DFT results

[r2SCAN+rVV10] clean GaAs(110) surface under −3.0% in-plane strain, reaction PH3(g) → PH2* + H* (dissociative adsorption; PH2 goes to the Ga atom and H to the As atom) at two bonded surface atoms (bare Ga and bare As), periodic surface cell, 1.27 nm²: d(P–Ga) at the TS (bond formed) = 2.36 Å, d(H–As) at the TS (bond formed) = 1.72 Å, TS bond length of the P–H bond that is cleaved = 1.86 Å, lower bound on the imaginary frequency of the transition state = 841 cm^-1